| Formula | Space group | Theory | Hole mass (harmonic mean over directions) [m_e] |
|---|---|---|---|
| LiHfCoGe | F-43m | TASK | 1.100 |